Q: What does DFT-r2SCAN give for cubic magnesium vanadium hydride (Mg6VH16) in Fm-3m?
A: The shear modulus is 39.0 GPa, the modulus of elasticity in tension is 95.7 GPa, the Poisson ratio is 0.23, the D_calc is 1.73 g/cm³, the bulk modulus B is 58.0 GPa and the universal anisotropy index (5G_V/GR + KV/KR − 6) is 0.26.

Q: What does DFT-r2SCAN give for tetragonal La-Ga-Al compound LaGa3Al in I4mm?
A: The shear modulus is 23.2 GPa, the modulus of elasticity in tension is 62.8 GPa, the Poisson ratio is 0.35, the D_calc is 6.01 g/cm³, the bulk modulus B is 71.4 GPa and the universal anisotropy index (5G_V/GR + KV/KR − 6) is 8.0.

Q: What does r2SCAN+rVV10 give for C26H22N6 in P-1?
A: The shear modulus is 8.0 GPa, the modulus of elasticity in tension is 20.0 GPa, the Poisson ratio is 0.26, the D_calc is 1.44 g/cm³, the bulk modulus B is 13.3 GPa and the universal anisotropy index (5G_V/GR + KV/KR − 6) is 1.6.

Q: What does DFT-r2SCAN give for tetragonal Ni-Au-Zn compound NiAu2Zn3 in P4/mmm?
A: The shear modulus is 28.3 GPa, the modulus of elasticity in tension is 79.7 GPa, the Poisson ratio is 0.41, the D_calc is 12.6 g/cm³, the bulk modulus B is 145 GPa and the universal anisotropy index (5G_V/GR + KV/KR − 6) is 6.8.

When CuTe (orthorhombic, Pmmn) is measured, the density is 7.09 g/cm³ (298 K).
Q: What does r2SCAN+rVV10 give for trigonal copper telluride (CuTe) in P-3m1?
A: The shear modulus is 12.3 GPa, the modulus of elasticity in tension is 32.8 GPa, the Poisson ratio is 0.34, the D_calc is 6.76 g/cm³, the bulk modulus B is 31.0 GPa and the universal anisotropy index (5G_V/GR + KV/KR − 6) is 0.44.

Task: estimate the r2SCAN+rVV10 result for BaPt4Bi12 in Im-3.
Answer: shear modulus 18.3 GPa, modulus of elasticity in tension 50.9 GPa, Poisson ratio 0.39, D_calc 11.6 g/cm³, bulk modulus B 75.3 GPa and universal anisotropy index (5G_V/GR + KV/KR − 6) 0.73

Q: What does DFT-r2SCAN give for CuSnF6 in P-1?
A: The shear modulus is 22.8 GPa, the modulus of elasticity in tension is 53.6 GPa, the Poisson ratio is 0.18, the D_calc is 4.68 g/cm³, the bulk modulus B is 22.8 GPa and the universal anisotropy index (5G_V/GR + KV/KR − 6) is 3.0.

Q: What does DFT-r2SCAN give for hexagonal Pt-Hf-Ga compound Pt2HfGa in P63/mmc?
A: The shear modulus is 73.7 GPa, the modulus of elasticity in tension is 197 GPa, the Poisson ratio is 0.34, the D_calc is 15.6 g/cm³, the bulk modulus B is 201 GPa and the universal anisotropy index (5G_V/GR + KV/KR − 6) is 0.19.

Q: What does DFT-r2SCAN give for trigonal La-Mg-Pt-Zn compound LaMgPt2Zn2 in P-3m1?
A: The shear modulus is 35.4 GPa, the modulus of elasticity in tension is 95.2 GPa, the Poisson ratio is 0.35, the D_calc is 9.84 g/cm³, the bulk modulus B is 100 GPa and the universal anisotropy index (5G_V/GR + KV/KR − 6) is 0.28.

Q: What does DFT-r2SCAN give for rhombohedral zirconium tin sulfide (Zr4SnS8) in R-3m?
A: The shear modulus is 30.2 GPa, the modulus of elasticity in tension is 73.4 GPa, the Poisson ratio is 0.21, the D_calc is 3.91 g/cm³, the bulk modulus B is 38.7 GPa and the universal anisotropy index (5G_V/GR + KV/KR − 6) is 1.5.

Task: estimate the DFT-r2SCAN result for tetragonal SnBe2SiP4 in I-4.
Answer: shear modulus 63.5 GPa, modulus of elasticity in tension 154 GPa, Poisson ratio 0.21, D_calc 3.29 g/cm³, bulk modulus B 88.1 GPa and universal anisotropy index (5G_V/GR + KV/KR − 6) 0.28

Task: estimate the DFT-r2SCAN result for hexagonal La-Ni-Cu compound LaNi2Cu3 in P6/mmm.
Answer: shear modulus 53.4 GPa, modulus of elasticity in tension 140 GPa, Poisson ratio 0.31, D_calc 8.43 g/cm³, bulk modulus B 126 GPa and universal anisotropy index (5G_V/GR + KV/KR − 6) 0.10